Simulation summary

At the r2SCAN meta-GGA level, an O atom (bonded to 4 In; 2.75 Å from the defect) at interstitial H (charge -1; as H on metal; nearest metals In at 1.8 Å, In at 2.3 Å, In at 2.5 Å, In at 2.5 Å and In at 3.2 Å) in In2O3 in the amorphous phase (remark: such values missed their lab check; a learned potential made the glass; usually not the lowest form at this charge) shows a quadrupole coupling C_Q of ¹⁷O of 4.76 MHz and a field-gradient asymmetry η of 0.07.
At the r2SCAN meta-GGA level, an O atom (bonded to 1 Ga and 3 Zn; 3.03 Å from the defect) at an O vacancy (charge 0; the missing O was bonded to 2 Ga and 1 Zn; nearest metals Zn at 1.4 Å, Ga at 1.6 Å, Ga at 2.6 Å, Ga at 3.2 Å and Zn at 3.5 Å) in InGaZnO4 (amorphous, quench rate = 3 K/ps) (remark: such values missed their lab check; a learned potential made the glass) shows a quadrupole coupling C_Q of ¹⁷O of 2.14 MHz and a field-gradient asymmetry η of 0.82.
At the HSE06 on r²SCAN geometries level, an O atom (bonded to 2 Ga and 1 Zn; 2.44 Å from the defect) at interstitial H (charge +1; as a hydroxyl; nearest metals Ga at 2.4 Å, Zn at 2.5 Å, Zn at 2.8 Å, Zn at 2.9 Å and Zn at 2.9 Å) in amorphous 1:3:2 indium-gallium-zinc oxide (remark: such values missed their lab check; a learned potential made the glass) shows a quadrupole coupling C_Q of ¹⁷O of 5.48 MHz.
At the r²SCAN with semicore states level, an O atom (bonded to 2 Ga and 1 Zn at 1.81 to 1.99 Å) (the lower in coupling of 2 such) in amorphous Ga-Zn oxide (Ga:Zn = 1:2) (defect-free, quenched sample 1) (remark: such values missed their lab check; a learned potential made the glass) shows a quadrupole coupling C_Q of ¹⁷O of 4.89 MHz.